First-principles data

Cr2GeN (R-3m) by r2SCAN => (ρλ)_max (worst transport axis) 36.7 ×10⁻¹⁶ Ω m²